First-principles data

When Hf2Cu2GeSiBiSb (space group I2_12_12_1) is calculated with DFT-r2SCAN, the mean interatomic distance between bismuth and its 8 nearest neighbouring atoms is 2.838 angstrom.